With r2SCAN+U+rVV10 shifted to the HSE06 gap, we obtain for CsLiCoBr$_{4}$ (space group P2$_{1}$/m) a refractive index n along [010] at λ = 589 nm of 1.79, a refractive index for 589 nm light polarised at an angle of 16° to the a-axis of 1.80 and a refractive index n for 589 nm light polarised at 33° to the c axis of 1.81.